First-principles data

yttrium nickel silicide (YNi4Si) (No. 65) / DFT (r2SCAN) / bare intraband plasma frequency ħω_p: 4.40 eV / minimum unscreened ħω_p over polarizations: 3.84 eV / lowest-energy plasmon: 16.47 eV / plasmonic quality factor −ε1/ε2 at 633 nm: 0.44 / opaque-surface solar absorptance α_sol: 34 % / visible light transmission (VLT) through a 10 nm film: 28 %